Calculated properties

According to r2SCAN+U+rVV10, RuZrNi$_2$Cl$_{12}$ (P312, #149) has a formation enthalpy of -1.2 eV per atom.

According to r2SCAN meta-GGA, beryllium nitride (Be$_3$N$_2$) (Ia$\bar{3}$, #206) has a compression modulus of 227 GPa.

At the r2SCAN meta-GGA level, Ni$_8$Mn$_7$TaAs$_8$ (R3m, #160) shows a highest magnetic moment on any atom of 3.98 Bohr magnetons, a μ_0M_s of 0.97 T, a magnitude of the spin polarisation of the Fermi-level density of states of 98 % and an E(lowest non-FM order) − E(FM) of 30 meV per magnetic atom.

According to r2SCAN meta-GGA, V$_4$Nb$_2$O$_9$ (P3$_1$, #144) has a noncollinear stabilization energy relative to the most stable collinear configuration of 7.5 meV per magnetic atom, a stabilisation energy of non-collinear magnetic order at fixed crystal structure of 3.6 meV per magnetic atom, an energy gain of noncoplanar order over the lowest coplanar or collinear state of 0.0 meV per magnetic atom, a stabilization energy of the most stable spin configuration found, collinear or not, relative to the trial's own configuration of 7.5 meV per magnetic atom, an angle between the nearest non-collinear spins of 169 ° and a resultant moment per magnetic site with spin orientations relaxed of 0.00 Bohr magnetons.

At the r2SCAN meta-GGA level, the (111) surface of CsFeSe2 (C2/c) shows a work function Φ of 4.0 eV.

At the r2SCAN meta-GGA level, Ga2Ge7 (P-3m1) shows a magnetic moment of 0.0 Bohr magnetons per atom.

At the r2SCAN meta-GGA level, Sn$_5$Zn$_3$Ir$_2$ (C2/c, #15) shows a magnetic moment of 0.0 Bohr magnetons per atom.

According to r2SCAN meta-GGA, manganese silicon nitride (MnSiN$_2$) (I$\bar{4}$2d, #122) has a formation enthalpy of -1.0 eV per atom.

At the r2SCAN meta-GGA level, TcRuSrNaO$_6$ (R3, #146) shows a density of 5.80 g/cm³, an energy above the convex hull of competing phases of 11 meV atom⁻¹ and a cohesive energy of 5.17 eV per atom.

At the HSE06 hybrid DFT level, VFeCs$_2$Se$_4$ (P4$_2$22, #93) shows a theoretical smallest valence-to-conduction band separation at the same k-point of 2.04 eV.

At the r2SCAN meta-GGA level, InGd$_2$Ge$_2$ (P4/mbm, #127) shows a magnetic moment of 0.0 Bohr magnetons per atom.

At the r2SCAN meta-GGA level, AgBI$_4$ (I$\bar{4}$, #82) shows a V/N of 37 A^3/atom.

According to r2SCAN meta-GGA, GaCoFeNb (F$\bar{4}$3m, #216) has a shear elastic modulus of 100 GPa and a Young's modulus E of 252 GPa.

According to r2SCAN meta-GGA, Ti$_2$Hf$_5$B$_2$ (P2$_1$/m, #11) has a density of 10.88 g/cm³, an energy above the convex hull of competing phases of 33 meV atom⁻¹, a cohesive energy of 6.31 eV per atom and a total DOS at the Fermi energy of 0.59 per eV per atom.

At the r2SCAN meta-GGA level, the (102) surface of NaSrNbVO6 (I4122) shows a surface energy of 1.3 J m⁻².

According to r2SCAN meta-GGA, RuCu$_5$O$_4$ (P4/mmm, #123) (remark: the magnetic order is undecided) has a highest magnetic moment on any atom of 0.35 Bohr magnetons, a μ_0M_s of 0.00 T, a magnitude of the spin polarisation of the Fermi-level density of states of 0.00 % and an E(lowest non-FM order) − E(FM) of -1 meV per magnetic atom.

At the r2SCAN meta-GGA level, Co$_3$Mo$_2$Si (P6$_3$/mmc, #194) (remark: the magnetic order is undecided) shows a highest magnetic moment on any atom of 0.72 Bohr magnetons, a μ_0M_s of 0.11 T, a magnitude of the spin polarisation of the Fermi-level density of states of 19 % and an E(lowest non-FM order) − E(FM) of -2 meV per magnetic atom.

At the r2SCAN+DMFT at 600 K with a fixed double counting, paramagnetic level, ZnCo$_2$Ge (Fm$\bar{3}$m, #225) (double counting: fixed, bands: r2scan, kelvin: 600) shows a charge gap of the paramagnetic DMFT solution of 0.0 eV, a DFT+DMFT mass enhancement factor of 1.49, a Sommerfeld coefficient γ per formula unit from DMFT of 7.5 mJ/(mol K²), a largest PM-state long-lived site magnetic moment along one axis calculated with DMFT of 0.20 Bohr magnetons and a largest instantaneous local magnetic moment along one axis from DMFT of 1.33 Bohr magnetons.

According to r2SCAN meta-GGA, Ru$_2$Ni$_2$BiLaBa$_2$O$_{12}$ (R$\bar{3}$, #148) has a highest magnetic moment on any atom of 1.69 Bohr magnetons, a μ_0M_s of 0.28 T and an E(lowest non-FM order) − E(FM) of -37 meV per magnetic atom.

According to G0W0 from r2SCAN (with r2SCAN's spin-orbit coupling added), stibnite antimony trisulfide has a theoretical lowest direct G₀W₀ quasiparticle gap including SOC of 1.93 eV and a theoretical energy of the minimum direct gap above E$_g$ in G₀W₀ with SO coupling of 0.07 eV.

According to r2SCAN+rVV10, Co2Mn3SiO10(OH)2 (Pm) has a compression modulus of 231 GPa.

At the r2SCAN+rVV10 level, BiPtAlSe4 (C2/m) shows a formation enthalpy of -0.5 eV per atom.

According to r2SCAN meta-GGA, W2Co3Si (P63/mmc) (remark: the magnetic order is undecided) has a magnetic moment of 0.1 Bohr magnetons per atom.

According to r2SCAN meta-GGA, MoTa$_2$N$_5$ (C2, #5) has a V/N of 12 A^3/atom.

According to r2SCAN meta-GGA, Ba$_2$Ge (P4/nmm, #129) has a shear elastic modulus of 9 GPa and a Young's modulus E of 23 GPa.

According to r2SCAN+U, nickel tantalate (NiTa$_2$O$_6$) (R3, #146) has a magnetic moment of 0.0 Bohr magnetons per atom.

At the r2SCAN+U level, FeSbO$_3$ (Cmc2$_1$, #36) shows a highest magnetic moment on any atom of 3.79 Bohr magnetons, a μ_0M_s of 0.00 T and an E(lowest non-FM order) − E(FM) of -144 meV per magnetic atom.

At the r2SCAN+U level, Ni7Fe22O40 (P2) shows a compression modulus of 187 GPa.

At the r2SCAN meta-GGA level, AlCo$_2$Fe$_4$Mg$_4$Ge$_6$ (Cmm2, #35) shows a density of 5.47 g/cm³, an energy above the convex hull of competing phases of 160 meV atom⁻¹, a cohesive energy of 3.71 eV per atom and a total DOS at the Fermi energy of 0.40 per eV per atom.

According to r2SCAN meta-GGA, Al$_2$ZnNaN$_3$ (Pnc2, #30) has a theoretical bandgap energy of 2.5 eV.

At the LDA against the same mixture relaxed again level, AlSi$_4$C$_4$N (P3m1, #156) (compare: mixture) shows a LDA energy relative to the mixture of competing phases of 24 meV atom⁻¹.

According to r2SCAN meta-GGA, PtSr$_3$Te$_4$ (P4/nmm, #129) has a formation enthalpy of -1.5 eV per atom.